r2SCAN on r2SCAN+rVV10 geometries predicts that the reaction Si-N + H2 → Si-H + H-N of one molecule with one Si-N bond in amorphous Si2N2O (at one 1.88 Å bond picked for a low transition state and for a low product, with the attacked Si bonded to 4 N, and the leaving N to 3 Si at angles of 89° and 156° to the bond) (remark: not checked against measurements; a learned potential made the glass) has an energy of the unreacted molecule adjacent to the bond vs. the isolated molecule and guest-free glass of 0.64 eV.

ωB97M-V/C-PCM//B3LYP-D4 gives Hf–O scission by 2 HF(aq) in the Hf(OH)3-OHf(OH)3 cluster representing HfO2 (explicit solvation by 3 extra waters, 1 molar etchant in preassociated form, bond from metal to entering group formed first) (remark: this method missed its lab check; includes the metal's uptake of water; the metal may hold too few waters; forms with a further bridge, which can be much lower, were left out) a reactant-complex free energy at 25 °C, referenced to the free reactants of -129.8 kJ mol⁻¹, a relative Gibbs energy of TS1 (Hf-F bond forming and H transfer, 25 °C, separated reactants taken as zero) of -118.6 kJ mol⁻¹, a ΔG(INT1) at 25 °C relative to separated reactants (scissile bond intact, incoming non-water ligand coordinated to the metal) of -213.6 kJ mol⁻¹, a Gibbs free energy of TS2 (Hf–F bond formation and 2 H transfers) relative to the separated reactants at 25 °C of -155.6 kJ mol⁻¹, a relative Gibbs energy ΔG of INT2 (bond uncleaved, incoming non-water group bound to the metal, 25 °C, separated reactants as zero) of -261.8 kJ mol⁻¹ and a relative free energy of TS3 (2 H transfers, 25 °C, isolated reactants = 0) of -189.4 kJ mol⁻¹.

DFT-r2SCAN gives a Zn atom (bonded to 4 O at 1.95 to 1.99 Å) in amorphous In-Ga-Zn oxide (In:Ga:Zn = 1:1:4) (defect-free, quenched sample 2) (remark: such values missed their lab check; a learned potential made the glass; the sign means little, as η is near 1) a zinc-67 quadrupolar coupling C_Q of 10.1 MHz and a η (EFG) of 0.96.

detailed balance with unit sticking on optB88-vdW//rev-vdW-DF2 gives Ru(dmpd)2 adsorbed on Ru(10-15) (dmpd: 2,4-dimethylpentadienyl) (remark: the same calculation in rev-vdW-DF2 missed its lab check on binding energies; some starts fell apart, so it may be short-lived) a common logarithm of the desorption rate coefficient k_des in s⁻¹ at 200 °C of -30.7, a common logarithm of the desorption rate coefficient k_des in s⁻¹ at 300 °C of -22.2 and a common logarithm of the desorption rate coefficient k_des in s⁻¹ at 400 °C of -16.3.

DFT-r2SCAN predicts that interstitial N2 in amorphous In-Ga-O (In:Ga = 1:2) (EF = EC, N2 gas reference) (remark: a learned potential made the glass; not checked against measurements; without dispersion) has a SD of E_f over sites next to voids (q = 0) of 0.37 eV.

r2SCAN+rVV10 on rev-vdW-DF2 geometries gives one Au atom on suspended single-layer 1H-TaS2 with one O substituting for S on the upper side (remark: not checked against measurements; noisy, as this method makes the sheet falsely magnetic) a penetration barrier from above, relative to the landing site of 2.81 eV and an out-of-plane diffusion barrier across the sheet from the bottom side, from the landing site of 2.99 eV.

DFT-r2SCAN gives slip by 1/2[1-10] on the (111) plane in cadmium telluride (F-43m) (shuffle set, free-hole concentration of 2×10²⁰ cm⁻³) (remark: not checked against measurements) a γus (normal and lateral relaxation) of 404 mJ/m² and a fractional slip displacement at the energy maximum, with lateral as well as normal relaxation of 0.5.

HSE06 + one-dimensional multiphonon theory predicts that Cr on Ga's site in InGaZnO4 (P2/m) (with its cations ordered, net spin 2 μB at charge +1 and 3 μB at charge 0) (remark: other routes probably dominate; depends on where the coupling is taken; such values missed their lab check badly, and real capture can be far faster) has a direct multiphonon electron capture cross-section at room temperature, charge state +1 of 2.2e-17 cm², a direct multiphonon electron capture cross-section at 150 K, charge state +1 of 3.9e-17 cm², a direct multiphonon electron capture cross-section at 450 K, charge state +1 of 1.5e-17 cm², a Cn (300 K, direct multiphonon capture, defect charge q = +1 before capture) of 5e-10 cm³/s and an Eσ for electron capture near 300 K, initial charge state q = +1 of -0.02 eV.

r2SCAN+rVV10 gives InMe3 on the adsorbate-free Ti(0001) surface (coverage 0.84 × 10¹⁴ cm⁻², molecular state) (remark: partly dissociated, with a bond stretched by over 18%; may include a change of the slab's magnetic state; the slab's magnetism is unchecked; the slab's magnetism is probably much exaggerated; at best metastable, as a reacted form is lower in r2SCAN+rVV10) a Φ(with adsorbate) − Φ(without adsorbate) of -0.23 eV and an adsorbate spin magnetic moment from Hirshfeld partitioning (absolute value) of 0.23 Bohr magnetons.

ωB97M-V//ωB97X-D3(BJ) gives the gas-phase dissociative ionization e⁻ + Pt(MeCp)Me2 → Pt(MeCp)Me + CH3⁺ + 2 e⁻ (remark: not checked against measurements; a ground state's spin is unsure) a thermochemical onset at 0 K of 12.32 eV.

rev-vdW-DF2//r2SCAN+rVV10 gives the reaction Ni* + F* + SiCl4(g) → NiCl* + SiFCl3(g) at a top Ni atom (originally bonded to 5 F) on NiF2(110) facet (1.20 nm² surface cell) (remark: not checked against measurements; a state may be metastable; its electronic state is in doubt) a ΔE_uptake of the ligand of -0.64 eV.

transition-state theory on rev-vdW-DF2//r2SCAN+rVV10 gives (cyclopentadienyl)tris(dimethylamido)hafnium adsorbed on a full inhibitor layer of trimethoxy(propyl)silane (bound by Si(nPr)(OMe)3 → SiC5H13O2* + CH2O* + ½ H2; 2.0 per nm²) on clean W(110) (1.48 nm² supercell, gas pressure 10 Pa) (remark: not checked against measurements; with estimated vibrations) a log10 of the equilibrium fractional coverage of the molecular (non-dissociated) precursor state at 250 °C, ignoring its reactions of -8.3.